Simulation summary

skutterudite cobalt triarsenide ([001], [110] shear strain component = +3%) was studied in DFT-r2SCAN, where its mean distance to the closest neighbouring atom equals 2.319 Å, its minimum first-shell distance around As equals 2.311 Å and its distance from As to its farthest first-shell neighbor equals 2.598 Å.

Within DFT-PBEsol, Pt3PdSi4 (Pm, monoclinic) ([001], [100] shear strain component = +2.4%) is found to have a mean distance to the closest neighbouring atom of 2.424 Å, a minimum first-shell distance around Si of 2.394 Å and a distance from Si to its farthest first-shell neighbor of 2.851 Å.

TiCo2NiSi2 (Pmc21, orthorhombic) ([100] axis strained by +3%, remaining dimensions unchanged) was studied in DFT-PBEsol, where its mean distance to the closest neighbouring atom equals 2.359 Å, its minimum first-shell distance around Ti equals 2.508 Å and its distance from Ti to its farthest first-shell neighbor equals 2.749 Å.

Mg5ZnO6 (P31m, trigonal) (+3% biaxial strain parallel to (10-10), zero out-of-plane strain) was studied in DFT-r2SCAN, where its mean distance to the closest neighbouring atom equals 2.003 Å, its minimum first-shell distance around Mg equals 1.998 Å and its distance from Mg to its farthest first-shell neighbor equals 2.020 Å.

Within DFT-PBE, LaFeSe3 (Pm-3m, cubic) (lattice parameters set to LaFeS3 values) is found to have a mean distance to the closest neighbouring atom of 2.484 Å and an average of the 2 shortest interatomic distances from the Se site of 2.294 Å.

Within DFT-PBE, La2Au4AgPb (R-3m) (-3% biaxial strain in the (10-10) plane, other dimensions held) is found to have a mean distance to the closest neighbouring atom of 2.993 Å, a minimum first-shell distance around Ag of 2.929 Å and a distance from Ag to its farthest first-shell neighbor of 3.173 Å.

NaSbO2 (sodium metaantimonite) (P4mm, tetragonal) (ε_biax = +1% in the (110) plane) was studied in DFT-PBEsol, where its mean distance to the closest neighbouring atom equals 2.144 Å, its minimum first-shell distance around Sb equals 2.096 Å, its distance from Sb to its farthest first-shell neighbor equals 2.096 Å and its relative change in the (110) interplanar spacing equals -0.211 %.

Al4Se3S (P3m1) (on the lattice of Ga4Se3S) was studied in r2SCAN+D3(BJ), where its mean distance to the closest neighbouring atom equals 2.410 Å and its average of the 4 shortest interatomic distances from the Al site equals 2.448 Å.